First-principles data

We ran r²SCAN on HfZr5Rh4Cu2 [I4mm] and found that its atomic volume is 17.4 Å³/atom.